Ca3BN3 (space group P4/mmm) / HSE06 / calculated minimum vertical gap between the valence and conduction bands: 1.34 eV
Ba7CaW8N24 (111) (space group P1) / r2SCAN / surface energy σ: 0.68 J/m2
TiPt8 (211) (space group I4/mmm) / r2SCAN / electron work function: 5.01 eV
wurtzite InP (space group P6_3mc), Si_P center / r2SCAN, against HSE06's band edges / acceptor ionization energy ΔE_A from the valence band edge: 0.14 eV / distance of the deepest charge transition level from the closer band edge: 0.14 eV
YBi15Nb16O64 (space group P1) / r2SCAN / enthalpy of formation: -2.36 eV atom⁻¹
KGaSi2O6 (space group I4_1/a) / r2SCAN+rVV10 (remark: with most of the surface rearranged) / ⟨γ⟩_Wulff: 1.08 J/m2 / proportion of the equilibrium particle surface occupied by the dominant facet type: 27 % / Wulff shape flatness: 1.1 / crystal elongation from the Wulff construction: 1 / equilibrium morphology sphericity: 0.914 / formation energy of a 5 nm nanoparticle: -2.605 eV atom⁻¹
Pd3Se2 (10-11) (space group R32) / r2SCAN / oxygen adsorption energy calculated with the r²SCAN functional: 2.15 eV / r2SCAN E_ad(OH): 0.81 eV / E_ads(O) − E_ads(OH) (r²SCAN): 1.35 eV
AuI (space group P42/ncm), neutral I vacancy, I-rich / r2SCAN+rVV10 / E_f: 1.90 eV
Gd2HfN3 (space group C2/m) / r2SCAN (remark: 98% if the elements aren't told apart) / proportion of the equilibrium particle surface occupied by the dominant facet type: 66 %
Ti3H2 (110) (space group Immm) / r2SCAN / electron work function: 4.26 eV
Hg8Cd3FeTe12 (space group P1) / r2SCAN+rVV10 / maximum local moment m_max: 3.34 μ_B / magnetic polarization J: 0.00 T / lowest energy among non-FM spin configurations, referenced to FM: -13 meV per magnetic atom
Cd2InBi5 (space group Cm) / r2SCAN+rVV10 / mean atomic volume: 30.4 A^3/atom